formula  symmetry  case  functional  remark  result
a-InGaO (In:Ga = 1:2)  -  O atom (bonded to 1 In and 2 Ga; to 2 In and 1 Ga without the defect; 1.63 Å from the defect) at an O vacancy with one H 3.4 Å away (charge +1; as H on metal; the missing O was bonded to 1 In and 3 Ga; the metals nearest to the vacant site are Ga at 1.8 Å, Ga at 2.0 Å, Ga at 2.2 Å, In at 2.7 Å and Ga at 3.3 Å)  LAK on r²SCAN geometries  such values missed their lab check; a learned potential made the glass  quadrupole coupling C_Q of ¹⁷O 3.24 MHz
the reaction Mo(PhMe)2* → Mo(PhMe)* + PhMe* on Mo(110) precovered with 1.1 PhMe per nm²  -  1.75 nm² cell  harmonic transition-state theory on r²SCAN+rVV10//rev-vdW-DF2  the same calculation in rev-vdW-DF2 missed its lab check on clean surfaces' barriers; the barrier may be far too high, as the path may not begin at the reactant's lowest pose; the path may rise further; only an estimate, as no saddle converged; may be too fast, as any rise to the separated fragments isn't counted  log10 of the forward rate constant in s⁻¹ (200 °C) 0.8; log10 of the forward rate constant in s⁻¹ (300 °C) 2.9; log10 of the forward rate constant in s⁻¹ (400 °C) 4.4
amorphous In-Ga-Zn oxide (In:Ga:Zn = 2:3:1)  -  O atom (bonded to 2 In and 1 Ga; 2.55 Å from the defect) at an O vacancy (charge 0; the missing O was bonded to 3 In and 1 Ga; nearest metals In at 1.7 Å, In at 2.3 Å, Ga at 2.5 Å, Ga at 2.8 Å and In at 2.8 Å)  r2SCAN  such values missed their lab check; a learned potential made the glass  quadrupole coupling C_Q of ¹⁷O 4.61 MHz; field-gradient asymmetry η 0.55
zircon-type ZrSiO4  -  barium-for-zirconium substitution (Ba_Zr)  DD-RSH-CAM  -  emission width at 300 K (electron capture at charge -1) 0.87 eV
hydroxylated α-Al2O3(0001) (15.3 bridging OH/nm²)  -  C atom (in C4H10AlO2; bonded to 3 H and C; one of 2 alike) of the adsorbed product of the step O-AlMe(OiPr)* + H2O2 → O-Al(OMe)(OiPr)* + H2O (earlier: AlMe2(OiPr) monomer binds at O-H and loses Me as CH4), surface coverage 0.73 nm⁻²  r²SCAN on r²SCAN+rVV10 geometries  the product may have lower forms  Bader charge of C (ground state) -0.01 e; Bader charge of C (with the core hole, counting its charge) -1.09 e; adsorbate's gain of Bader electrons with the core hole (which overstates the charge transfer) 0.07; range of the initial-state C 1s shifts over the like atoms (highest less lowest) 0.13 eV
GaN (gallium nitride)  P63mc, no. 186  cleavage along a (10-10) plane doped with B at Ga sites, hexagonal wurtzite, boron sheet concentration 1.51 atoms per nm² or 1 for every 4 primitive 2D cells, uncharged cell, split between atomic planes spaced 1.84 Å, each surface exposing both Ga and N  r2SCAN  -  traction (at a rigid opening of 0.25 Å) 33.3 GPa; traction (at a rigid opening of 0.45 Å) 38.2 GPa; traction (at a rigid opening of 0.65 Å) 35.8 GPa; traction (at a rigid opening of 0.9 Å) 28.8 GPa; traction (at a rigid opening of 1.4 Å) 15.0 GPa; traction (at a rigid opening of 2.2 Å) 4.38 GPa
InP (F-43m) with Cl on 3.12% of the P sites (6.1×10²⁰ cm⁻³)  -  periodic array of neutral dopants, at the undoped r2SCAN+rVV10 lattice, site symmetry m, no spin-orbit coupling  TASK on r²SCAN geometries  not checked against measurements; the host is distorted throughout the cell  dopant scattering potential for electrons (rms matrix element times cell volume, between states 0.93 Å⁻¹ apart and 0.90 eV from the band edge) 91 eV Å³
initially bare Al(110), then modified (added O: 2.2 per nm²)  -  recoil ejection of Al from the surface, kick along the outward normal to the Al atom, which has 6 Al-Al and 2 Al-O bonds to the surface and lies 1.29 Å below the highest atom, 0.90 nm² cell at 0 K  r²SCAN molecular dynamics  not checked against measurements  outward kinetic energy left to the Al once it has escaped (estimated after a recoil of 8.335 eV) 0.04 eV
zinc-blende ZnS(110) at 1 ML H2S (one per top Zn), a third of it split into SH and H  -  S atom (in C2H6S; bonded to H and C, and to Zn of the surface; donating an H bond to S) of reacted EtSH (bonded to the surface, from which H2S came loose), surface coverage 0.82 nm⁻²  PBEsol ΔSCF on r²SCAN+rVV10 geometries  its lab check passed, but had no case like this; the surface is metastable, as it has a lower form; other products may be lower  core-level S 2p3/2 binding energy (from the vacuum level of the adsorbate-free surface, calibrated to one measured line) 168.25 eV; core-level S 2p3/2 binding-energy shift (relative to the substrate's own line) 1.78 eV
bare β-Si3N4(10-10)  -  surface N atom (bonded to 3 Si; 2.0 Å below the adsorbate-free surface's top heavy atom; one of 2 alike) beside reacted SiCl4 (split into Cl2Si (on N) and 2 × Cl (on Si)), coverage 0.76 per nm²  r²SCAN+rVV10  other products may be lower  shortest bond length N-Si 1.73 Å; longest bond length N-Si 1.79 Å
unfunctionalized RuAl(110)  -  ordered monolayer of the carboxylic acid C12H22O2 (R-COOH → RCOO* + ½ H2, R = undec-10-enyl), molecular coverage 3.99 nm⁻², 1 per periodic cell  rev-vdW-DF2  this kind of calculation missed its lab check; r2SCAN+rVV10's magnetism here may be an artefact  monolayer thickness (from the uncoated surface's top atom to the molecules', not counting H) 12.7 Å
Si–O bond cleavage in Si(OH)3-OH via acid hydrolysis with H3O⁺ in water  -  6 additional explicit water molecules, 1 M etchant, associative mechanism  ωB97M-V/SMD//B3LYP-D4  this method missed its lab check; the change with temperature is unreliable; probably too high, as the hydronium must stay beside the bond  Gibbs energy barrier at 80 °C (largest rise from the reactants or any minimum reached first) 72.6 kJ/mol; log10 of the Eyring rate per bond in s⁻¹ (80 °C, 1 mol/L of etchant) 2.1; Gibbs energy barrier at 160 °C (largest rise from the reactants or any minimum reached first) 89.3 kJ/mol; log10 of the Eyring rate per bond in s⁻¹ (160 °C, 1 mol/L of etchant) 2.2
a-GaZnO (Ga:Zn = 1:5)  -  O atom (bonded to 1 Ga and 2 Zn at 1.82 to 1.89 Å), quenched, defect-free, sample ID 6  HSE06 on r²SCAN geometries  such values missed their lab check; a learned potential made the glass  quadrupole coupling C_Q of ¹⁷O 3.56 MHz
the gas-phase insertion NiCl2 + SiHCl → Ni(SiHCl2)Cl  -  -  PBE0-D3(BJ)//ωB97X-D3(BJ)  the same calculation in ωB97M-V missed its lab check on activation energies; spin-contaminated; part of the path wasn't followed, so the barrier may be higher  transition-state enthalpy at 298 K (relative to the separated reactants, singlet path) -104.9 kJ/mol
C segregated at the Σ5 (210)[001] symmetric tilt grain boundary in fcc Ag  -  one impurity atom per 0.75 nm²  r2SCAN  only its sign was checked against measurements  Rice-Wang change in the work of separation per solute atom (negative if embrittling) (solute at its most stable site on either fracture surface) 0.00 eV; change in the work of separation per area (solute at its most stable site on either fracture surface) 0.00 J/m²
amorphous In-Ga-Zn oxide (In:Ga:Zn = 1:4:1)  -  O atom (bonded to 1 Ga and 1 Zn; to 1 In, 1 Ga and 1 Zn without the defect; 1.43 Å from the defect) at interstitial H (charge -1; as a hydroxyl; nearest metals Zn at 2.4 Å, Ga at 2.5 Å, In at 2.6 Å, Zn at 2.7 Å and Zn at 2.7 Å)  HSE06 on r²SCAN geometries  such values missed their lab check; a learned potential made the glass; it may ionize in a larger cell; metals trap two of the electrons, and in HSE06 such forms are almost never as stable as charge +1  quadrupole coupling C_Q of ¹⁷O -6.16 MHz